- dangling bond on nitrogen bridging two silicon atoms, with hydrogen introduced, near the interface of a Si₃N₄ film on (001)-oriented Si, distance from interface 1 into the amorphous Si₃N₄: 3.1 Å: hybrid DFT (HSE06) (remark: one site in one model; a lower structure may be missing; not checked against measurements) binding energy (positive if bound) relative to interstitial H 4.3 Å into the amorphous Si3N4 (Fermi level at the VBM of Si) 1.72 eV, binding energy (positive if bound) relative to interstitial H 4.3 Å into the amorphous Si3N4 (Fermi level at mid-gap of Si) 1.72 eV, binding energy (positive if bound) relative to interstitial H 4.3 Å into the amorphous Si3N4 (Fermi level at the CBM of Si) 1.72 eV